Relaxed structures from a DFT study of interstitial K at the Frank partial of vacancy type in Si (Fd-3m)

They can include metastable forms and reference structures, such as a clean host or a free molecule. Learned potentials proposed many of the starting structures, and made any amorphous part.

The defect in the dipole's cell (KSi616, charge -1), relaxed in r2SCAN:
617
Lattice="21.269 -20.057 -2.2998 19.0102 20.057 1.6686 0 0 15.3992" pbc="T T T"
Si 34.005 -6.042 -0.553
Si 34.032 -3.641 -0.561
Si 29.553 -3.127 -0.633
Si 36.265 -2.784 -0.577
Si 36.237 -0.386 -0.557
Si 31.827 -7.062 -0.505
Si 23.026 -11.037 -0.36
Si 29.711 -10.612 -0.443
Si 25.254 -10.17 -0.388
Si 25.289 -7.811 -0.396
Si 20.729 -7.303 -0.361
Si 27.48 -6.821 -0.427
Si 20.72 -4.997 -0.366
Si 27.508 -4.443 -0.442
Si 22.92 -4.227 -0.379
Si 18.599 -1.138 -0.387
Si 18.443 -17.274 -0.304
Si 20.714 -16.524 -0.324
Si 20.741 -14.174 -0.326
Si 22.995 -13.388 -0.35
Si 16.175 -13.32 -0.282
Si 16.194 -10.959 -0.283
Si 18.476 -10.343 -0.322
Si 18.492 -8.025 -0.336
Si 14.018 -6.879 -0.289
Si 14.036 -4.547 -0.329
Si 16.342 -4.171 -0.349
Si 22.741 -1.947 -0.324
Si 24.839 -1.105 -0.289
Si 24.616 1.161 -0.27
Si 11.757 -9.708 -0.186
Si 11.728 -7.322 -0.155
Si 26.824 1.557 -0.241
Si 7.356 -6.049 -0.075
Si 7.392 -3.634 -0.032
Si 9.662 -2.886 -0.04
Si 0.585 0.393 0.047
Si 2.828 -0.383 0.06
Si 7.318 0.437 0.143
Si 9.55 -0.352 0.248
Si 29.721 0.666 0.922
Si 30.769 -3.856 1.257
Si 13.182 -1.371 1.27
Si 39.722 -0.38 1.327
Si 37.482 0.397 1.328
Si 32.931 -2.846 1.388
Si 15.46 -1.143 1.423
Si 30.554 2.966 1.394
Si 32.855 3.651 1.395
Si 32.909 6.074 1.417
Si 26.365 -13.273 1.544
Si 26.392 -10.904 1.53
Si 28.569 -9.902 1.485
Si 28.608 -7.523 1.498
Si 24.124 -7.142 1.533
Si 30.699 -6.294 1.464
Si 24.133 -4.805 1.532
Si 26.329 -3.845 1.496
Si 19.612 -1.921 1.549
Si 33.078 -0.439 1.539
Si 15.43 1.121 1.522
Si 28.545 7.382 1.485
Si 28.516 9.76 1.524
Si 21.864 -17.29 1.599
Si 24.12 -16.496 1.585
Si 17.327 -14.113 1.631
Si 24.137 -14.137 1.572
Si 19.6 -13.418 1.603
Si 19.625 -11.079 1.597
Si 21.877 -10.316 1.568
Si 15.111 -10.088 1.649
Si 21.897 -7.981 1.558
Si 15.108 -7.745 1.631
Si 17.398 -7.24 1.593
Si 17.42 -4.944 1.577
Si 19.638 -4.227 1.566
Si 12.966 -3.656 1.595
Si 26.145 -1.52 1.592
Si 21.755 -1.147 1.6
Si 17.534 1.948 1.587
Si 23.941 4.199 1.632
Si 26.242 4.601 1.622
Si 26.256 6.93 1.605
Si 21.781 8.042 1.644
Si 24.076 10.986 1.618
Si 24.092 13.346 1.635
Si 12.838 -10.636 1.721
Si 27.553 0.452 1.654
Si 21.683 1.154 1.657
Si 23.821 1.928 1.725
Si 17.355 4.227 1.67
Si 12.772 4.415 1.736
Si 19.554 5.006 1.653
Si 19.543 7.313 1.67
Si 14.987 7.806 1.714
Si 15.017 10.167 1.725
Si 21.796 10.361 1.652
Si 17.245 11.042 1.692
Si 17.278 13.394 1.7
Si 19.533 14.186 1.676
Si 19.563 16.536 1.691
Si 21.837 17.291 1.677
Si 8.411 -6.989 1.833
Si 10.656 -6.366 1.795
Si 10.662 -3.949 1.843
Si 12.799 6.792 1.755
Si 10.552 10.588 1.774
Si 3.976 -3.55 1.926
Si 6.247 -2.801 1.91
Si 10.691 3.141 1.937
Si 6.229 3.654 1.944
Si 6.238 6.045 1.916
Si 8.415 7.045 1.882
Si 6.198 -0.39 2.041
Si 3.963 0.405 1.997
Si 3.995 2.796 1.959
Si 10.565 0.675 2.227
Si 31.288 0.696 2.588
Si 12.605 -0.122 3.136
Si 29.694 -4.555 3.238
Si 31.901 -7.086 3.325
Si 34.058 -6.068 3.298
Si 34.068 -3.669 3.288
Si 36.31 -2.8 3.273
Si 36.501 -0.417 3.305
Si 34.338 0.405 3.325
Si 34.05 2.807 3.3
Si 36.307 3.581 3.291
Si 29.717 -10.605 3.407
Si 27.376 -6.948 3.417
Si 27.372 -4.621 3.422
Si 16.455 -1.904 3.368
K 29.078 -1.607 3.419
Si 14.22 1.58 3.439
Si 29.635 4.035 3.367
Si 29.621 6.438 3.396
Si 31.874 7.036 3.361
Si 18.451 -17.277 3.543
Si 20.716 -16.53 3.529
Si 20.735 -14.184 3.526
Si 22.985 -13.41 3.501
Si 23.002 -11.068 3.491
Si 18.49 -10.331 3.529
Si 25.221 -10.233 3.46
Si 18.504 -8.014 3.515
Si 25.218 -7.901 3.459
Si 20.743 -7.292 3.49
Si 20.74 -4.984 3.485
Si 14.036 -4.547 3.521
Si 16.341 -4.172 3.501
Si 22.945 -4.211 3.469
Si 22.809 -1.927 3.506
Si 18.596 -1.138 3.463
Si 24.932 -1.106 3.535
Si 18.533 1.162 3.516
Si 27.333 3.719 3.55
Si 25.168 7.788 3.536
Si 25.167 10.13 3.535
Si 27.441 10.684 3.467
Si 16.205 -13.3 3.565
Si 16.21 -10.943 3.567
Si 14.018 -6.879 3.562
Si 24.899 1.159 3.634
Si 20.672 1.937 3.57
Si 13.97 3.865 3.636
Si 20.648 4.244 3.573
Si 16.157 4.821 3.605
Si 22.865 4.967 3.56
Si 16.152 7.148 3.63
Si 22.882 7.266 3.565
Si 18.378 7.997 3.6
Si 18.396 10.329 3.612
Si 20.65 11.101 3.582
Si 20.678 13.44 3.595
Si 16.133 14.135 3.627
Si 22.955 14.145 3.568
Si 16.16 16.498 3.633
Si 18.416 17.301 3.619
Si 11.76 -9.708 3.664
Si 11.729 -7.322 3.694
Si 11.662 7.486 3.691
Si 11.699 9.873 3.687
Si 13.874 10.888 3.655
Si 13.905 13.266 3.651
Si 7.355 -6.047 3.774
Si 7.39 -3.632 3.818
Si 9.66 -2.885 3.809
Si 27.19 1.413 3.758
Si 9.557 6.317 3.806
Si 2.828 -0.381 3.912
Si 0.585 0.391 3.9
Si 7.365 2.872 3.873
Si 9.545 3.888 3.855
Si 7.312 0.438 3.991
Si 9.544 -0.351 4.095
Si 31.058 0.547 4.948
Si 13.176 -1.371 5.117
Si 30.801 -4.02 5.247
Si 32.934 -2.865 5.202
Si 33.174 -0.415 5.199
Si 39.776 -0.382 5.221
Si 37.56 0.398 5.235
Si 32.943 3.695 5.241
Si 28.577 -9.9 5.342
Si 28.617 -7.519 5.323
Si 30.773 -6.41 5.273
Si 15.454 -1.14 5.269
Si 30.683 2.995 5.255
Si 32.948 6.104 5.272
Si 28.551 7.38 5.343
Si 24.124 -16.493 5.439
Si 24.141 -14.133 5.425
Si 26.37 -13.27 5.398
Si 26.395 -10.899 5.38
Si 21.873 -10.322 5.422
Si 21.887 -7.989 5.417
Si 17.399 -7.24 5.443
Si 24.111 -7.157 5.39
Si 17.423 -4.943 5.425
Si 24.116 -4.825 5.394
Si 19.642 -4.226 5.412
Si 26.305 -3.882 5.377
Si 12.964 -3.656 5.444
Si 19.632 -1.92 5.384
Si 21.782 -1.15 5.427
Si 15.422 1.124 5.369
Si 17.527 1.95 5.433
Si 28.518 9.76 5.376
Si 21.869 -17.288 5.455
Si 17.326 -14.118 5.486
Si 19.6 -13.422 5.457
Si 19.622 -11.084 5.452
Si 15.112 -10.088 5.499
Si 15.109 -7.745 5.482
Si 26.105 -1.571 5.489
Si 21.725 1.151 5.479
Si 23.876 1.914 5.542
Si 17.352 4.229 5.518
Si 23.948 4.19 5.479
Si 26.248 4.585 5.471
Si 19.552 5.009 5.5
Si 26.264 6.919 5.451
Si 19.54 7.316 5.519
Si 21.778 8.045 5.492
Si 21.794 10.363 5.5
Si 17.243 11.044 5.542
Si 24.074 10.989 5.467
Si 24.09 13.349 5.484
Si 19.53 14.189 5.526
Si 19.565 16.539 5.541
Si 21.837 17.294 5.527
Si 12.838 -10.636 5.572
Si 10.655 -6.365 5.644
Si 12.768 4.418 5.586
Si 12.795 6.794 5.605
Si 14.983 7.808 5.563
Si 15.014 10.168 5.573
Si 10.583 10.582 5.627
Si 17.275 13.396 5.551
Si 8.409 -6.988 5.683
Si 10.66 -3.948 5.692
Si 8.417 7.049 5.733
Si 3.976 -3.547 5.776
Si 6.246 -2.798 5.76
Si 27.734 0.158 5.778
Si 3.995 2.798 5.811
Si 10.689 3.141 5.786
Si 6.23 3.655 5.796
Si 6.24 6.047 5.768
Si 6.198 -0.387 5.893
Si 3.963 0.407 5.852
Si 10.559 0.675 6.075
Si 29.808 -0.647 6.659
Si 12.598 -0.125 6.984
Si 34.037 -6.064 7.147
Si 34.056 -3.664 7.127
Si 29.593 -3.135 7.064
Si 36.295 -2.796 7.118
Si 36.407 -0.402 7.137
Si 34.204 0.415 7.14
Si 36.322 3.575 7.146
Si 31.88 -7.127 7.203
Si 16.459 -1.903 7.207
Si 34.059 2.831 7.164
Si 29.639 4.017 7.2
Si 29.624 6.426 7.246
Si 31.875 7.034 7.211
Si 23.026 -11.037 7.342
Si 29.712 -10.617 7.264
Si 25.255 -10.17 7.308
Si 25.29 -7.812 7.303
Si 20.729 -7.302 7.344
Si 27.481 -6.816 7.258
Si 20.722 -4.995 7.339
Si 27.518 -4.436 7.269
Si 16.342 -4.171 7.348
Si 22.923 -4.225 7.323
Si 18.603 -1.138 7.295
Si 18.548 1.163 7.347
Si 14.207 1.58 7.284
Si 27.44 10.685 7.317
Si 18.449 -17.276 7.402
Si 20.719 -16.524 7.383
Si 20.743 -14.174 7.379
Si 22.997 -13.388 7.353
Si 16.184 -13.32 7.417
Si 16.196 -10.958 7.418
Si 18.477 -10.343 7.381
Si 18.492 -8.025 7.368
Si 14.017 -6.879 7.411
Si 14.036 -4.546 7.37
Si 22.769 -1.941 7.362
Si 24.881 -1.119 7.409
Si 20.691 1.936 7.39
Si 27.332 3.692 7.388
Si 20.647 4.243 7.416
Si 22.863 4.965 7.402
Si 22.882 7.265 7.408
Si 25.169 7.785 7.377
Si 18.375 7.999 7.448
Si 25.166 10.128 7.38
Si 20.647 11.105 7.43
Si 20.677 13.442 7.445
Si 22.953 14.149 7.416
Si 11.757 -9.709 7.514
Si 11.727 -7.322 7.544
Si 24.85 1.149 7.497
Si 13.967 3.866 7.484
Si 16.154 4.823 7.452
Si 16.149 7.149 7.478
Si 11.664 7.481 7.549
Si 18.395 10.331 7.461
Si 13.879 10.879 7.513
Si 13.917 13.253 7.522
Si 16.143 14.128 7.493
Si 16.173 16.489 7.495
Si 18.428 17.299 7.479
Si 7.353 -6.04 7.62
Si 11.703 9.866 7.554
Si 7.389 -3.627 7.666
Si 9.66 -2.883 7.659
Si 27.13 1.392 7.654
Si 7.365 2.871 7.725
Si 9.546 3.886 7.707
Si 9.556 6.315 7.657
Si 2.849 -0.383 7.781
Si 0.616 0.393 7.781
Si 7.31 0.437 7.846
Si 9.545 -0.349 7.948
Si 30.759 0.377 8.726
Si 30.736 -3.884 9.009
Si 32.916 -2.864 9.04
Si 13.184 -1.371 8.965
Si 32.988 -0.422 8.968
Si 30.724 -6.327 9.085
Si 15.463 -1.14 9.113
Si 39.735 -0.382 9.064
Si 37.499 0.395 9.069
Si 30.624 2.922 9.073
Si 32.895 3.662 9.093
Si 32.919 6.081 9.125
Si 26.369 -13.261 9.247
Si 26.397 -10.885 9.23
Si 28.577 -9.886 9.19
Si 28.616 -7.495 9.179
Si 24.124 -7.144 9.234
Si 24.124 -4.816 9.237
Si 26.316 -3.867 9.21
Si 19.602 -1.924 9.233
Si 15.419 1.124 9.204
Si 28.548 7.373 9.19
Si 28.516 9.757 9.223
Si 21.863 -17.289 9.307
Si 24.121 -16.491 9.289
Si 17.313 -14.125 9.337
Si 24.141 -14.129 9.275
Si 19.592 -13.425 9.307
Si 19.62 -11.086 9.301
Si 21.875 -10.319 9.27
Si 15.103 -10.096 9.35
Si 21.896 -7.987 9.262
Si 15.101 -7.752 9.332
Si 17.39 -7.245 9.294
Si 17.412 -4.948 9.276
Si 19.629 -4.23 9.264
Si 12.965 -3.655 9.293
Si 26.071 -1.576 9.348
Si 21.743 -1.153 9.275
Si 21.685 1.148 9.324
Si 17.521 1.951 9.258
Si 23.94 4.192 9.323
Si 26.245 4.582 9.306
Si 19.548 5.01 9.344
Si 26.259 6.917 9.291
Si 21.774 8.048 9.334
Si 21.791 10.366 9.346
Si 24.071 10.995 9.309
Si 24.089 13.353 9.33
Si 12.829 -10.643 9.423
Si 23.825 1.919 9.391
Si 17.35 4.23 9.363
Si 12.773 4.414 9.439
Si 19.538 7.317 9.363
Si 14.987 7.803 9.418
Si 15.02 10.162 9.43
Si 17.248 11.039 9.398
Si 17.284 13.39 9.411
Si 19.537 14.185 9.383
Si 19.57 16.535 9.399
Si 21.842 17.292 9.383
Si 8.407 -6.979 9.526
Si 10.655 -6.363 9.492
Si 10.661 -3.946 9.54
Si 12.8 6.79 9.461
Si 10.575 10.545 9.504
Si 3.978 -3.551 9.631
Si 6.248 -2.8 9.614
Si 27.684 0.134 9.639
Si 10.692 3.14 9.638
Si 6.231 3.653 9.649
Si 6.239 6.043 9.622
Si 8.416 7.041 9.588
Si 3.97 0.405 9.718
Si 3.997 2.796 9.665
Si 6.203 -0.389 9.753
Si 10.569 0.675 9.927
Si 29.717 -0.654 10.593
Si 12.613 -0.124 10.835
Si 29.593 -3.135 10.926
Si 34.065 0.406 10.949
Si 31.849 -7.048 11.02
Si 34.028 -6.045 10.993
Si 34.037 -3.646 10.979
Si 36.275 -2.788 10.966
Si 36.308 -0.392 10.96
Si 34.021 2.824 11.014
Si 36.295 3.567 10.996
Si 29.614 3.983 11.043
Si 29.714 -10.601 11.11
Si 27.481 -6.797 11.116
Si 27.512 -4.415 11.117
Si 16.453 -1.905 11.061
Si 14.229 1.578 11.137
Si 29.612 6.408 11.089
Si 31.859 7.025 11.064
Si 18.428 -17.278 11.25
Si 20.706 -16.527 11.23
Si 20.736 -14.176 11.228
Si 22.993 -13.387 11.201
Si 23.026 -11.035 11.191
Si 18.474 -10.346 11.229
Si 25.255 -10.164 11.159
Si 18.492 -8.027 11.215
Si 25.29 -7.803 11.153
Si 20.731 -7.305 11.19
Si 20.724 -4.998 11.185
Si 14.032 -4.548 11.22
Si 16.336 -4.173 11.199
Si 22.924 -4.224 11.169
Si 22.726 -1.945 11.209
Si 18.595 -1.139 11.153
Si 24.825 -1.118 11.245
Si 18.502 1.16 11.187
Si 20.632 1.939 11.219
Si 27.303 3.701 11.233
Si 22.852 4.975 11.243
Si 25.158 7.8 11.211
Si 25.162 10.139 11.221
Si 27.435 10.698 11.156
Si 16.174 -13.325 11.268
Si 16.192 -10.962 11.268
Si 14.014 -6.88 11.261
Si 24.788 1.149 11.335
Si 13.974 3.86 11.336
Si 20.638 4.246 11.26
Si 16.159 4.817 11.305
Si 16.155 7.144 11.332
Si 22.874 7.273 11.251
Si 18.38 7.994 11.301
Si 18.398 10.327 11.316
Si 20.651 11.1 11.284
Si 20.681 13.439 11.3
Si 16.136 14.132 11.34
Si 22.957 14.144 11.27
Si 16.159 16.496 11.344
Si 18.418 17.298 11.328
Si 11.752 -9.706 11.362
Si 11.724 -7.321 11.392
Si 11.672 7.471 11.409
Si 11.711 9.852 11.416
Si 13.88 10.881 11.364
Si 13.908 13.26 11.368
Si 7.357 -6.047 11.474
Si 7.393 -3.632 11.518
Si 9.663 -2.885 11.51
Si 27.057 1.41 11.471
Si 9.561 6.313 11.511
Si 2.823 -0.382 11.631
Si 0.575 0.391 11.629
Si 7.369 2.87 11.576
Si 9.55 3.885 11.559
Si 7.323 0.437 11.697
Si 9.555 -0.352 11.798
Si 30.693 0.389 12.608
Si 13.184 -1.371 12.818
Si 30.726 -3.886 12.872
Si 32.898 -2.856 12.907
Si 32.921 -0.415 12.854
Si 39.675 -0.379 12.909
Si 37.409 0.393 12.917
Si 30.589 2.925 12.941
Si 32.866 3.657 12.946
Si 28.577 -9.885 13.04
Si 28.616 -7.495 13.031
Si 30.721 -6.321 12.951
Si 15.463 -1.142 12.969
Si 32.906 6.077 12.979
Si 28.533 7.403 13.017
Si 21.863 -17.287 13.148
Si 24.12 -16.49 13.134
Si 24.141 -14.128 13.122
Si 26.369 -13.26 13.095
Si 19.619 -11.087 13.149
Si 26.397 -10.884 13.079
Si 21.874 -10.32 13.119
Si 21.895 -7.987 13.111
Si 17.391 -7.245 13.141
Si 24.123 -7.143 13.085
Si 17.413 -4.948 13.123
Si 24.121 -4.813 13.086
Si 19.629 -4.231 13.111
Si 26.308 -3.855 13.061
Si 12.966 -3.656 13.145
Si 19.602 -1.925 13.092
Si 21.743 -1.151 13.14
Si 15.432 1.123 13.069
Si 17.538 1.947 13.131
Si 26.217 4.63 13.132
Si 26.242 6.952 13.125
Si 28.508 9.775 13.057
Si 17.309 -14.127 13.187
Si 19.588 -13.426 13.156
Si 15.102 -10.094 13.199
Si 15.102 -7.751 13.18
Si 26.015 -1.565 13.176
Si 21.603 1.148 13.151
Si 23.715 1.94 13.186
Si 17.355 4.225 13.217
Si 23.921 4.208 13.166
Si 19.553 5.005 13.199
Si 19.543 7.311 13.218
Si 21.78 8.042 13.19
Si 21.796 10.361 13.2
Si 17.246 11.042 13.248
Si 24.076 10.986 13.164
Si 24.093 13.346 13.183
Si 19.532 14.187 13.232
Si 19.563 16.537 13.249
Si 21.836 17.292 13.233
Si 12.827 -10.64 13.269
Si 10.656 -6.366 13.344
Si 12.777 4.405 13.291
Si 12.806 6.778 13.314
Si 14.989 7.804 13.268
Si 15.018 10.166 13.283
Si 10.563 10.597 13.332
Si 17.276 13.395 13.261
Si 8.41 -6.989 13.381
Si 10.662 -3.949 13.392
Si 27.577 0.176 13.439
Si 8.419 7.051 13.434
Si 3.978 -3.553 13.477
Si 6.249 -2.802 13.461
Si 3.999 2.799 13.512
Si 10.694 3.136 13.488
Si 6.233 3.658 13.496
Si 6.241 6.052 13.469
Si 6.205 -0.391 13.594
Si 3.972 0.407 13.553
Si 10.569 0.673 13.779
Si 29.563 -0.67 14.382
Si 12.61 -0.125 14.687
Si 36.287 3.564 14.848
Si 16.457 -1.903 14.917
Si 33.961 0.423 14.87
Si 34.004 2.833 14.868
Si 29.599 4.062 14.892
Si 29.585 6.457 14.911
Si 31.847 7.031 14.912
Si 14.226 1.575 14.991
Si 27.283 3.799 15.049
Si 27.439 10.684 15.013
Si 18.537 1.162 15.064
Si 20.677 1.936 15.113
Si 20.645 4.242 15.12
Si 22.86 4.968 15.107
Si 22.881 7.267 15.111
Si 25.167 7.787 15.078
Si 25.166 10.129 15.081
Si 20.653 11.099 15.133
Si 20.682 13.437 15.146
Si 22.958 14.142 15.118
Si 13.976 3.858 15.189
Si 16.161 4.817 15.156
Si 16.157 7.144 15.182
Si 11.667 7.486 15.243
Si 18.382 7.993 15.151
Si 11.696 9.874 15.25
Si 18.4 10.326 15.163
Si 13.871 10.89 15.211
Si 13.89 13.271 15.222
Si 16.122 14.139 15.187
Si 16.145 16.505 15.193
Si 18.405 17.3 15.176
Si 7.368 2.871 15.423
Si 9.549 3.887 15.405
Si 9.56 6.316 15.356
